Computed values

## monoclinic Zr<sub>5</sub>N<sub>6</sub> (C2/m)
r2SCAN, quasi-harmonic to first order results
mean linear thermal expansion coefficient at 300 K from r2SCAN: 7.9 ppm/K
linear thermal expansivity α averaged from 300 K to 1000 K using the r2SCAN meta-GGA: 9.1 ppm/K
thermodynamic Gruneisen parameter γ<sub>th</sub> at T = 300 K from the r2SCAN meta-GGA: 2.00
α<sub>V</sub> B<sub>T</sub> (300 K, r²SCAN): 5.05 MPa/K

## triclinic SrCd<sub>7</sub>Zn<sub>8</sub>Te<sub>12</sub>Se<sub>4</sub> (P1)
HSEsol results
calculated band gap with SOC: 1.46 eV
density ρ: 5.71 g/cm3
formation energy with respect to competing phases: 63 meV per atom

## Ca2Ni3O8 (C2/m)
r2SCAN+rVV10 results
formation enthalpy: -1.8 eV/atom

## orthorhombic beryllium silicon nitride
r2SCAN+rVV10 results
shear modulus: 188 GPa
elastic modulus (E): 447 GPa

## triclinic Al<sub>7</sub>IrW<sub>12</sub>O<sub>48</sub> (P1)
HSE results
calculated direct gap E<sub>g</sub>^dir: 3.92 eV

## monoclinic Ni<sub>4</sub>Pt<sub>12</sub>Si<sub>16</sub>B (Pm), no spin
r²SCAN results
formation enthalpy: -0.5 eV/atom

## Pd3Sn2 (Ibam), (010) surface, slab: large
the study of adsorption in HSE06 (starting from r2SCAN's structures) results
ΔE<sub>ads</sub>(CO) at the HSE06 level: -0.388 eV

## tetragonal Li<sub>4</sub>Ag<sub>4</sub>In (I4/mmm), (112) slab
r²SCAN results
WF: 3.0 eV

## CaMg2As2 (P-3m1), (10-11) surface
r²SCAN results
ionization potential (IP): 4.0 eV

## trigonal Li<sub>18</sub>PtTa<sub>17</sub>O<sub>36</sub> (P3m1)
r²SCAN results
shear modulus: 103 GPa
elastic modulus (E): 256 GPa

## monoclinic Hf<sub>4</sub>Co<sub>2</sub>In<sub>3</sub>Ga<sub>2</sub> (C2/m)
r²SCAN results
calculated E<sub>g</sub>: 0.0 eV

## monazite-type bismuth(III) phosphate (P2<sub>1</sub>/c)
a learned potential, on slabs that it relaxed and DFT didn't results
area-weighted surface energy of the Wulff shape (MLIP-relaxed slabs, no DFT relaxation): 0.64 J m-2
area fraction of the dominant facet family in the Wulff shape (MLIP-relaxed slabs, no DFT relaxation): 22 %
flatness of the equilibrium crystal shape from slabs relaxed with a machine-learning potential rather than DFT: 1.28
elongation of the equilibrium crystal shape from slabs relaxed with a machine-learned potential rather than DFT: 1.224
sphericity of the equilibrium crystal shape from slabs relaxed with a machine-learning potential rather than DFT: 0.91